Calculated properties

Q: What does r2SCAN give for Li2In3Si2Sb (space group Imm2, orthorhombic)?
A: The ΔEf is -0.20 eV/atom.

Task: estimate the r2SCAN result for RaBa4Nb2O9 (space group I4mm).
Answer: ΔEf -2.96 eV/atom

Task: estimate the r²SCAN+rVV10 result for CuInTe2 (space group I-42d).
Answer: ΔEf -0.33 eV/atom
Experiment gives CuInTe2 (I-42d) a formation enthalpy of -107.1 kJ/mol.

Q: What does r²SCAN+rVV10 give for CaIr4Sn2Sb10 (space group P1, triclinic)?
A: The ΔEf is -0.46 eV/atom.

Q: What does r2SCAN give for BiAlTeO6 (space group P-6c2, hexagonal)?
A: The ΔEf is -1.82 eV/atom.

Q: What does HSEsol give for AgAu4I4Br (space group I212121, orthorhombic)?
A: The ΔEf is -0.12 eV/atom.

Task: estimate the r2SCAN result for Zn4In3AlP4Te4 (space group R3m).
Answer: ΔEf -0.49 eV/atom

Q: What does r2SCAN give for La4PtCSe2 (space group R-3m, rhombohedral)?
A: The ΔEf is -1.47 eV/atom.